compound & space group & system & theory & result \\
\hline
ThRhAl & #189 & (10$\bar{1}$0) face, 12.3 Å slab & SevenNet-0 (machine-learned potential) & surface energy σ 1.06 J/m^2 \\
GeSc$_{2}$SeTe$_{3}$ & #44 & (010) face, 8.6 Å slab & HSEsol & calculated bandgap energy 0.75 eV \\